Calculated properties

1. BeZn6S4Te3 in Cm: r2SCAN lattice parameter a 28.40 Å, lattice constant b 3.993 Å, cell parameter along the c axis 5.617 Å
2. Zr2S in P6_3/mmc, Mo dopant on a Zr site, 1 in 16: OFR2 (remark: doubtful: it includes the strain energy of another functional's geometry) energy of substitution 2.17 eV
3. titanium aluminide (0001) surface in R-3m, 9.1 Å film: HISS electronic DOS in a window of about ±0.2 eV centered on the Fermi energy 0.253 states/eV per atom
4. NbRh3 in Pm-3m: SCAN electronic DOS in a window of about ±0.4 eV centered on the Fermi energy 0.549 states/eV per atom
5. FePdSb4 (001) surface in P2_1/c, 9.6 Å film: PET-OMat-S (machine-learned potential) surface energy per unit area 0.31 J/m^2
6. Mg4La2PtAg in Amm2, (110) surface, 3.9 Å film: SCAN+rVV10 WF 2.96 eV
7. La6CuSe5 in C2/m, (010) surface, 19.1 Å film: r²SCAN+D4 electronic DOS in a window of about ±0.2 eV centered on the Fermi energy 0.605 states/eV per atom
8. Ti5Al2C3 MAX phase, N dopant on a C site (site 2 of 2), 16.7% N: optB86b-vdW electronic DOS in a window of about ±0.4 eV centered on the Fermi energy 0.378 states/eV per atom
9. calcium ruthenium trioxide, (001) slab, about 8 Å thick: optPBE-vdW (remark: doubtful) net magnetization 0.20 μB/atom
10. Sr2AgGeSi2 in Fmmm, neutral O interstitial, 24-atom cell: r²SCAN+D3(BJ) (remark: doubtful: the average over energy may be far from the value at the Fermi level itself, and can even change the other way) electronic DOS in a window of about ±0.4 eV centered on the Fermi energy 0.215 states/eV per atom
11. magnesium cyanamide in R-3m, Ca dopant on a Mg site, 1 in 16: N12 energy of substitution -0.70 eV
12. BaSrBiF2 in I4mm: PBEsol lattice parameter a 4.127 Å, cell parameter along the c axis 14.79 Å, calculated density 6.221 g/cm³, mean nearest-neighbour distance 2.724 Å, shortest interatomic distance 2.456 Å
13. Ta3Mo5 in I4/mmm: PBEsol formation energy from the elements -0.16 eV/atom
14. AgMnBr3 (110) surface in C2/m, 11.5 Å film: HSE06 calculated bandgap 3.80 eV
15. Pt2NiGe4 in R-3m, (11-20) surface, 3.9 Å film: MACE-MPA-0 (machine-learned potential) surface energy per unit area 0.82 J/m^2
16. calcium hexafluorotitanate in C2/m, Y dopant on a Ca site, 1 in 4: r²SCAN+rVV10 energy of substitution -0.60 eV
17. HfAlC2 (110) surface in P4/mmm, 11.3 Å film: r²SCAN+SOC surface energy per unit area 1.34 J/m^2
18. Ti2MnIn (110) surface in P4/mmm, 8.5 Å film: r²SCAN+rVV10 surface energy per unit area 2.06 J/m^2
19. RbCuFCl2 (100) surface in I4/mcm, 3.6 Å film: r2SCAN calculated bandgap 0.00 eV
20. CrPd2Au in P4/mmm: r²SCAN+SOC electronic DOS in a window of about ±0.4 eV centered on the Fermi energy 0.872 states/eV per atom, largest local magnetic moment (spin contribution) 3.631 μ_B, max. abs. orbital moment on a single atom 0.026 μ_B
21. BaTiS4 in C2/c: PET-MAD-S 1.6+D3(BJ) (machine-learned potential) atomic volume 27.3 Å³/atom
22. NiAlP (110) surface in F-43m, 11.5 Å film: LDA (remark: doubtful: it includes the strain energy of another functional's geometry) surface energy per unit area 1.42 J/m^2
23. Sc2InGaN4 in Pmmm, neutral Li interstitial, 32-atom cell, from the pure elements: rMS-RPBEl (remark: doubtful: it includes the strain energy of another functional's geometry) defect formation enthalpy ΔHf 2.27 eV
24. silver tetrabromomercurate (101) surface in I-42m, 16.1 Å film: r²SCAN+SOC (remark: doubtful: it includes the strain energy of another functional's geometry) surface energy per unit area 0.10 J/m^2
25. silver copper sulfide (100) surface in Pnma, 11.9 Å film: r2SCAN surface energy per unit area 0.68 J/m^2
26. TaTi3C4 in Pm-3m, neutral Ta vacancy, 32-atom cell, from the pure elements: PBEsol defect formation enthalpy ΔHf 8.35 eV
27. Au3Ag7 in C2/m, (110) surface, 7.8 Å film: OFR2 (remark: doubtful: it includes the strain energy of another functional's geometry) surface energy per unit area 1.14 J/m^2
28. NaCl-type cadmium selenide, Pt dopant on a Cd site, 1 in 27: r2SCAN energy of substitution 1.44 eV
29. RhPd5 (100) surface in Cmmm, 7.7 Å film: HISS WF 5.20 eV
30. SrFeO2Cl (110) surface in C2/m, 10.8 Å film: HSE06 (remark: not the ground state) surface energy per unit area 0.67 J/m^2
31. HfTa4Ti3Si4 in Amm2: PBEsol formation energy from the elements -0.70 eV/atom
32. SnO2, sheet: LDA calculated largest gap near EF 2.728 eV, calculated HOMO-LUMO energy gap ΔEHL 2.728 eV